First-principles data

At the DFT-PBEsol level, tetragonal MgCdO2 [P4/mmm] shows a mean atomic volume of 11.5 Å³ per atom.